Calculated properties

Formula & Space group & Case & Theory & Remark & Result \\
\hline
t-phase Hf0.5Zr0.5O2 (space group P42/nmc) with 6.25 cation% Ge & - & clamped to the polar phase's (001) plane at -3% biaxial strain, in its own lowest orientation, one quasi-random Hf15Zr15Ge2O64 cell & r²SCAN+rVV10 & the tetragonal cell is distorted, and is tetragonal only on average & average dynamical charge of Ge, Born (transverse) 3.98 e; average dynamical charge of Hf, Born (transverse) 5.23 e; average dynamical charge of Zr, Born (transverse) 5.31 e; average dynamical charge of O, Born (transverse) -2.59 e \\
gas-phase ion-pair formation e⁻ + Mo(PhEt)(CO) → Mo(PhEt)⁻ + CO⁺ + e⁻ & - & PhEt: ethylbenzene & ωB97M-V//ωB97X-D3(BJ) & not checked against measurements & 0 K thermochemical threshold energy 15.68 eV \\
Al[MeC(NiPr)2]Cl2 adsorbed on AlCo-terminated CoAl(110) & - & iPr-amd: N,N'-diisopropylacetamidinate & r²SCAN+rVV10//rev-vdW-DF2 & the same calculation in rev-vdW-DF2 missed its lab check; the program warned about an electronic state; the slab's lower magnetic state isn't used & adsorption energy, with more negative values meaning stronger binding -1.95 eV; ΔE_f (vs. Al(s), CH4(g), NH3(g), HCl(g), H2(g)) 1.81 eV \\
YRh5 & P6/mmm & r2SCAN structure & PBEsol & - & resistivity–mean free path product for transport along a, constant-λ approximation 8.47 ×10⁻¹⁶ Ω m²; ρ₀λ product along c (constant mean free path approximation) 5.54 ×10⁻¹⁶ Ω m²; ρλ product (constant mean free path, from the direction-averaged conductivity) 7.20 ×10⁻¹⁶ Ω m² \\
zirconium–niobium neutral-atom pair in isolation & - & lowest electronic state found & scalar-relativistic r²SCAN & - & HOMO level at 0.3 Å separation -2.00 eV; HOMO level at 0.35 Å separation -2.83 eV; HOMO level at 0.4 Å separation -2.41 eV; HOMO level at 0.45 Å separation -2.61 eV; HOMO level at 0.5 Å separation -2.90 eV; HOMO level at 0.6 Å separation -3.63 eV \\
α-aluminum(III) oxide & R-3c & complex of a hydrogen interstitial defect and a lanthanum dopant on an aluminum site (H_i–La_Al), charge +1, C1 symmetry, local vibrational mode: the 2nd highest of 2, a bend or wag of H across its bond to O & RPBE at r²SCAN's lattice & - & ν_harm 1195 cm^-1 \\
CHOH adsorbed on Si-terminated TaSi2(10-12) & - & - & rev-vdW-DF2 & the surface itself rearranges & d_min(C–Si), adsorbate C to surface Si 1.89 Å; d_min(C–Ta), adsorbate C to surface Ta 2.44 Å; d_min(O–Ta), adsorbate O to surface Ta 2.16 Å; C–H bond distance in the adsorbate 1.10 Å; C–O bond distance in the adsorbate 1.47 Å; O–H bond distance in the adsorbate 1.00 Å \\
the reaction CH3C* → CH3* + C* on Si-terminated MnP-type RhSi(011) (axes b < a < c) & - & - & harmonic transition-state theory on optB88-vdW//rev-vdW-DF2 & the same calculation in rev-vdW-DF2 missed its lab check on barriers & log10(k_f/s⁻¹) at 200 °C -5.7; log10(k_f/s⁻¹) at 300 °C -2.4; log10(k_f/s⁻¹) at 400 °C 0.0; log10 of the reverse rate constant in s⁻¹ at 300 °C, per site at unit coverages -2.3 \\
F/m-ZrO2(-111), hydroxylated, 4.5 bridging OH nm⁻² & - & coverage 0.75 per nm² & rev-vdW-DF2//r²SCAN+rVV10 & not checked against measurements; a bond of the surface opens & E_ad (negative values indicate attraction to the surface) -3.09 eV; adsorption energy referenced to half a gas-phase F2 molecule -1.91 eV \\
a Ga dangling bond (backed by three N) near the interface of SiO2 on the polar faces of GaN & - & 0.7 Å into the GaN from interface 1, the Ga face, (0001), of GaN against SiO2, total charge 0, reaction: Ga-H + HF → Ga-F + H2 & r²SCAN+rVV10 + transition-state theory with a kT/h prefactor & one path at one site in one model; the H2 is bound to the site; an end point may not be fully relaxed; more than one step, with one saddle converged; not checked against measurements & lg(k_f/s⁻¹), ZPE-corrected, at 125 °C 9.5; lg(k_f/s⁻¹), ZPE-corrected, at 400 °C 11.1 \\
the gas-phase ion-pair formation e⁻ + BH(OMe) → BH⁻ + OCH3⁺ (rearranged) + e⁻ & - & - & PBE0-D3(BJ)//ωB97X-D3(BJ) & not checked against measurements & 0 K thermochemical threshold energy 12.24 eV \\
β-trisilicon tetranitride & - & rhenium dopant on a silicon site (Re_Si), net spin 1 μB at charge 0 and 0 μB at charge -1 & HSE06 & - & (0/−) CTL above the VBM 3.46 eV; (0/−) CTL below the CBM 2.30 eV \\
the reaction Al(CH3CH(CH2)CH3)2* + TiF4* → Al(CH3CH(CH2)CH3)2F* + TiF3* on Al-terminated γ-TiAl(110) & - & - & RPBE//rev-vdW-DF2 & no saddle was found on the path & activation energy along the proposed path, from separately adsorbed reactants 0.55 eV \\
F interstitial in amorphous In-Ga-Zn-O (In:Ga:Zn = 2:1:2) & - & at a site where it rests at charge -1 as a fluoride ion, with F bonded to Zn at 1.97 Å, In at 2.32 Å, Fermi level at the conduction band minimum, against ½F2 & HSE06 & a learned potential made the glass; not checked against measurements; one site in one model & ΔE_f (charge -1) -2.92 eV \\
the Ru adatom on hcp Ru(0001) & - & ideal cut & RPBE & not checked against measurements & energy of formation relative to the bulk 1.19 eV \\
Ta (elemental tantalum) & Im-3m & under a constant hydrostatic pressure of 4 GPa, in tension along [111], other stresses relaxed, stress and strain counted from the hydrostatic state & r²SCAN & the structure may change to another form before the highest stress; past the first instability in r2SCAN & separation of the neighboring tantalum atoms pulled apart most under tensile loading to 37.5% strain 3.908 Å; separation of the neighboring tantalum atoms pulled apart most under tensile loading to 40% strain 3.979 Å; separation of the neighboring tantalum atoms pulled apart most under tensile loading to 42.5% strain 4.050 Å \\